DFT results

[r2SCAN+D4] triclinic C13H12N2O2 (P-1) (remark: doubtful): harmonic average of the effective mass of holes over crystal directions = 4.328 mₑ